Calculated properties

formula, system, functional, remark, result
vacuum-separated HfO₂ (101) slab containing 6 cation planes and constructed from the tetragonal structure (space group P42/nmc), "Miller indices based on a 3.6 × 3.6 × 5.2 Å unit cell, unpassivated, 1 Mg_Hf + 1 V_O per 45 Å² cell, Mg in the surface cation layer", PBEsol on r2SCAN+rVV10 geometries, the same calculation in r2SCAN+rVV10 missed its lab check; includes the doped film's leaving its phase; includes the doped film's leaving its phase with the dopants in the middle, segregation energy from the film's middle (negative if favorable) -0.818 eV per Mg
Zn(C₂H₅)₂F on W(110), -, r2SCAN+rVV10//rev-vdW-DF2, "the same calculation in rev-vdW-DF2 missed its lab check; an adsorbate has partly split; some starts fell apart, so it may be short-lived", "energy of formation from Zn(s), CH₄(g), HF(g) and H₂(g) 0.87 eV"